Computed values

With DD-PBE0 on HSE06 geometries, we obtain for the fluorine–hydrogen complex (F(O)–H(i)) in theta-Al2O3 (charge -1, spin 1/2, on the O site with 3 Al at a mean 1.83 Å, about C1 symmetry, nucleus: Al with 6 O at 1.79 to 2.03 Å, 3.24 Å from the atom with the most spin) (remark: this charge is never the stable one) an e²qQ/h of ²⁷Al of -7.94 MHz and a ∫(ρ↑ − ρ↓) dV over the atom's Voronoi cell of 0.013 electrons. With DD-PBE0 on HSE06 geometries, we obtain for a substitutional zirconium impurity at the aluminum site (Zr(Al)) in wurtzite AlN (charge 0, spin 1/2, about Cs symmetry, nucleus: Al with 4 N at 1.87 to 1.92 Å, 2.95 Å from the atom with the most spin, mean of 2 alike) an e²qQ/h of ²⁷Al of -4.08 MHz and a ∫(ρ↑ − ρ↓) dV over the atom's Voronoi cell of 0.019 electrons.